Q: What does PBEsol give for CuGa2PSe2 [No. 119] (remark: without LO-TO splitting)?
A: The highest Γ-point phonon frequency is 353 cm⁻¹.

Task: estimate the PBEsol result for YScAlN3 [No. 156] (+1% uniaxial deformation along [0001]) (remark: doubtful: the gap is so narrow that the bands may be inverted).
Answer: hole conductivity effective mass (directional harmonic mean) 0.423 m₀

Q: What does PBEsol give for Pt10GaSn [P-1]?
A: The cell volume per atom is 15.3 Å³ per atom.

Q: What does r2SCAN give for Ta2Mn [No. 139]?
A: The density of states within about 0.2 eV of the Fermi energy is 0.343 states/eV per atom and the mean magnitude of the group velocity on the Fermi surface is 6.611 10⁵ m/s.

Task: estimate the r2SCAN result for Nb4Mo [No. 87] (biaxial ε∥ = -1%, (001) plane).
Answer: density of states within about 0.2 eV of the Fermi energy 1.127 states/eV per atom, strain energy 2.519 meV atom⁻¹ and average of the two in-plane principal stresses (tension taken as positive) -2.389 GPa

Q: What does MACE-MPA-0 (machine-learned potential) give for KLuO2 [P63/mmc]?
A: The stiffness matrix element C44 is 31.56 GPa, the Hill-averaged Poisson ratio is 0.253, the longitudinal acoustic velocity (polycrystalline average) is 4.844 km/s, the S-wave velocity of the polycrystalline material is 2.784 km/s and the Debye temperature derived from elastic moduli is 369.1 K.

Task: estimate the HSE06 result for MoIr2Zn [No. 123].
Answer: cell volume per atom 14.1 Å³ per atom

Task: estimate the LDA result for Zr2SSeTe2 [No. 156] (biaxial ε∥ = -3%, (0001) plane).
Answer: cell volume per atom 24.0 Å³ per atom

Task: estimate the r2SCAN result for Sr2Ir2GaSi [No. 99].
Answer: cell volume per atom 23.2 Å³ per atom

Q: What does r2SCAN give for CuSc3N2S2 [No. 115]?
A: The density is 3.585 g/cm^3, the mean nearest-neighbour distance is 2.196 angstrom, the length of lattice vector a is 3.901 angstrom, the unit cell dimension c is 8.845 angstrom and the Sc-site bond length averaged over the 4 nearest neighbours is 2.234 angstrom.

Q: What does PET-OMat-S (machine-learned potential) give for Nb4Co [Fmmm]?
A: The compression modulus is 179 GPa.

Task: estimate the LDA result for Ge5Si7 [No. 156].
Answer: E_f 0.02 eV per atom

Task: estimate the LDA result for Fe3Al2Ge [No. 164] (same cell size and shape as Fe3Al2Si).
Answer: net spin moment 0.16 μB per atom

Q: What does LDA give for MnCoZn4 [P4/mmm] (-3% uniaxial strain along [100], other dimensions held)?
A: The density of states within about 0.2 eV of the Fermi energy is 0.583 states/eV per atom and the largest atomic spin magnetic moment is 2.467 μ_B.

Task: estimate the PBEsol result for Ni2CuGa [No. 123] (applied [110]–[001] shear of +6.75%) (remark: without LO-TO splitting).
Answer: highest Γ-point phonon frequency 301 cm⁻¹

Task: estimate the B3PW91 result for Cd3HgTe4 [No. 160] (under uniaxial strain of +2.25% in the [1-100] direction, other dimensions fixed).
Answer: theoretical bandgap 1.02 eV
In experiments on Cd0.75Hg0.25Te (alloy, F-43m), the optical gap is 1.15 eV (film, electrodeposited as x = 0.72, annealed at 300 C with Hg loss, optical absorption).

Task: estimate the r2SCAN+D3(BJ) result for 3R-WS2 [No. 160] (at a pressure of 0.5 GPa).
Answer: length of lattice vector a 3.167 angstrom, unit cell dimension c 18.40 angstrom, density 7.729 g/cm^3, mean nearest-neighbour distance 2.403 angstrom, shortest S–neighbor distance in the first coordination shell 2.403 angstrom and distance from S to its farthest first-shell neighbor 2.404 angstrom
Experiment gives WS2 (3R, R3m) at ambient pressure a = 3.162, c = 18.5 Å and a density of 7.73 g/cm³.

Task: estimate the r2SCAN result for Ir2PbGe [P-6m2].
Answer: density 14.80 g/cm^3, mean nearest-neighbour distance 2.620 angstrom, average distance between Pb and its 6 nearest neighbours 2.736 angstrom and average distance between Ge and its 6 nearest neighbours 2.581 angstrom

Q: What does r2SCAN give for RhPt3 [No. 123]?
A: The density is 19.17 g/cm^3, the mean nearest-neighbour distance is 2.730 angstrom, the length of lattice vector a is 2.758 angstrom, the unit cell dimension c is 7.836 angstrom and the minimum distance from Rh to any other atom is 2.721 angstrom.

Task: estimate the PBEsol result for GeSi5C6 [P3m1] (on the lattice of SnSi5C6).
Answer: theoretical lowest direct bandgap 2.979 eV

Task: estimate the HSE06 result for Ga5N2PSbAs [No. 8].
Answer: E_f -0.14 eV per atom

Task: estimate the r2SCANh result for CsRbCd2As2 [P-3m1].
Answer: theoretical lowest direct bandgap 0.610 eV

Q: What does PBEsol give for TlAlPAs [No. 160] (remark: without LO-TO splitting)?
A: The highest Γ-point phonon frequency is 408 cm⁻¹.

Q: What does HSE06 give for AgZnHgI5 [P1] (remark: doubtful: it includes the strain energy of another functional's geometry)?
A: The enthalpy of mixing ΔH_mix from the P1 end members AgHg2I5 and AgZn2I5 is -5.400 meV atom⁻¹.